Simulation summary

| Formula | System | Functional | Remark | q_stable at EF = EV(monolayer WSe2) [e] | Charge state with the lowest formation energy for EF at the CBM of ML WSe2 [e] |
|---|---|---|---|---|---|
| H_i near the a-HfO2/1L-WSe2 interface | 5.6 Å into the amorphous HfO2 from interface 2, bonded to 1 O at charge +1, bonded to 3 Hf at charge -1 | HISS | one site in one model; shallow levels aren't counted | 1 | -1 |